{"formula": "Pca21-phase Hf₀.₅Zr₀.₅O₂ doped with 3.12% Al and 3.12% Gd (cation-site basis) and containing 1.56% compensating O vacancies (O-site basis)", "case": "σ = 0, one Hf₁₅Zr₁₅AlGdO₆₃ SQS supercell, coherent polarization reversal with polar/spacer layer exchange", "xc": "HSE06 on r²SCAN+rVV10 geometries", "remark": "the band's highest image may be no saddle; another path to the same state is lower; 4f levels left out", "calculated energy gap (at the transition state) [eV]": 5.4}